Simulation summary

DD-r2SCAN predicts that the V_O-C_Al associate in sapphire (Al2O3) (μ_tot(q = +3) = 0 μB, μ_tot(q = +2) = 1 μB, q = +3 in a metastable atomic configuration) (remark: one charge is never the lowest (negative U)) has a triple donor level (3+/2+) above E_v of 4.25 eV and a triple donor level (3+/2+) below E_c of 5.90 eV.
DFT (r2SCAN) predicts that the V_N-Zn_Al associate in wurtzite AlN (P6_3mc, #186) (total magnetization (μB): 1 for q = -1, 0 for q = -2) (remark: one charge would lose its carrier to a band; this method missed its lab check) has a double acceptor level (-/2-) above E_v of 4.92 eV and a double acceptor level (-/2-) below E_c of -0.01 eV.
DD-RSH-CAM predicts that Ba_Nb in B-Nb2O5 has a transition level (3+/+) above E_v of 1.83 eV, a transition level (3+/+) below E_c of 2.99 eV, a donor level (+/0) above E_v of 1.96 eV, a donor level (+/0) below E_c of 2.86 eV, an acceptor level (0/-) above E_v of 2.43 eV and an acceptor level (0/-) below E_c of 2.39 eV.
hybrid DFT (HSE06) predicts that Pt_Y in rhombohedral YOF (remark: spin-orbit coupling matters here, and is left out; less sure for a partly filled d or f shell; the host's gap may be too narrow) has a double donor level (2+/+) above E_v of 1.31 eV, a double donor level (2+/+) below E_c of 5.33 eV, a donor level (+/0) above E_v of 1.58 eV, a donor level (+/0) below E_c of 5.06 eV, an acceptor level (0/-) above E_v of 1.97 eV and an acceptor level (0/-) below E_c of 4.67 eV.
DD-PBE0 on r2SCAN geometries gives an extra Co atom in borophosphosilicate glass with three B and two P to 14 Si (mean over cells' lowest sites) (remark: not checked against measurements; the glass is a bond-switching model) a double donor level (2+/+) above E_v of 5.20 eV, a donor level (+/0) above E_v of 5.70 eV and an acceptor level (0/-) above E_v of 7.15 eV.
DFT (r2SCAN) predicts that the V_Si-Sn_Ge associate in zincblende Si0.5Ge0.5 (F-43m, #216) (alloy with ordered site occupancies, energetically preferred defect structure taken separately for each charge) (remark: the spin is unsure; not checked against measurements) has an acceptor level (0/-) above E_v of 0.31 eV, a pressure derivative of the (0/-1) level position above the valence-band maximum of -7 meV/GPa and a pressure coefficient of E_C − ε(0/-1) of -10 meV/GPa.
DD-r2SCAN predicts that the Ti_Si-O_C associate in 4H-SiC (ground-state structure at each charge state q) (remark: not checked against measurements) has a double donor level (2+/+) above E_v of 1.69 eV, a pressure derivative of the (+2/+1) level position above the valence-band maximum of 8 meV/GPa and a pressure coefficient of E_C − ε(+2/+1) of -5 meV/GPa.
rev-vdW-DF2 gives an adatom of F on free-standing monolayer MoS2 (2H) under 2% biaxial compression (remark: such values missed their lab check) a donor level (+/0) above E_v of 0.35 eV, a donor level (+/0) below E_c of 1.46 eV, a charge-state transition energy E(+1/0) on the absolute vacuum scale of -5.72 eV, an acceptor level (0/-) above E_v of 0.91 eV, an acceptor level (0/-) below E_c of 0.90 eV and a charge-state transition energy E(0/-1) on the absolute vacuum scale of -5.16 eV.
DFT (r2SCAN) gives La_Hf in ordered Hf0.5Zr0.5O2 (Pc, #7) (total magnetization (μB): 2 for q = +1, 1 for q = 0) (remark: the same atoms are lower as another defect; the host itself traps this carrier about as well; this method missed its lab check) a donor level (+/0) above E_v of 0.05 eV and a donor level (+/0) below E_c of 4.42 eV.
hybrid DFT (HSE06) gives Ni_Al in Al2MgO4 spinel (Fd-3m, #227) (remark: less sure for a partly filled d or f shell; the host's gap may be too narrow; this method missed its lab check) a donor level (+/0) above E_v of 1.78 eV, a donor level (+/0) below E_c of 5.40 eV, an acceptor level (0/-) above E_v of 2.59 eV and an acceptor level (0/-) below E_c of 4.59 eV.
hybrid DFT (HSE06) predicts that Rh_Ge in ordered GeSe0.75S0.25 (P-1, #2) (at the 2i position of the ordered alloy, a site surrounded by 1 S and 2 Se atoms at 2.53 Å on average) (remark: less sure for a partly filled d or f shell; a lower state may be missing; a charge may not be stable) has an acceptor level (0/-) above E_v of 0.86 eV, an acceptor level (0/-) below E_c of 0.60 eV, a double acceptor level (-/2-) above E_v of 1.08 eV and a double acceptor level (-/2-) below E_c of 0.39 eV.
dielectric-dependent range-separated hybrid r2SCAN gives intralayer Pt interstitial in free-standing monolayer 2H-MoTe2 (remark: such values missed their lab check) a double donor level (2+/+) above E_v of -0.04 eV, a double donor level (2+/+) below E_c of 1.95 eV, a charge-state transition energy E(+2/+1) on the absolute vacuum scale of -5.44 eV, a donor level (+/0) above E_v of 0.58 eV, a donor level (+/0) below E_c of 1.32 eV and a charge-state transition energy E(+1/0) on the absolute vacuum scale of -4.81 eV.
HSE06 on r2SCAN geometries predicts that an extra Co atom in amorphous In2O3 (mean over cells' lowest sites) (remark: not checked against measurements; a learned potential made the glass; charge or spin leaves the guest in some cells; an electronic state is unsure; a charge between them is left out, as it didn't stay on the guest; inside a band) has a transition level (3+/-) above E_v of 2.22 eV.
r2SCAN with HSE06 band edges gives Ce_Sc in cubic Sc2O3 (Ia-3, #206) (substitutional site 8a, coordination number 6 with O ligands, mean bond length at the site 2.12 Å) (remark: less sure for a partly filled d or f shell; the host's gap may be too narrow; not checked against measurements) a donor level (+/0) above E_v of 3.53 eV and a donor level (+/0) below E_c of 2.16 eV.
hybrid DFT (HSE06) predicts that Pd_Si in α-quartz SiO2 (remark: less sure for a partly filled d or f shell; the host's gap may be too narrow) has a transition level (2-/4-) above E_v of 6.96 eV and a transition level (2-/4-) below E_c of 0.86 eV.
r2SCAN+rVV10 with spin–orbit coupling predicts that F on S's site in free-standing monolayer PdS2 (pentagonal) (remark: such values missed their lab check) has a donor level (+/0) above E_v of -1.35 eV, a donor level (+/0) below E_c of 2.76 eV, a charge-state transition energy E(+1/0) on the absolute vacuum scale of -7.09 eV, an acceptor level (0/-) above E_v of 1.28 eV, an acceptor level (0/-) below E_c of 0.13 eV and a charge-state transition energy E(0/-1) on the absolute vacuum scale of -4.46 eV.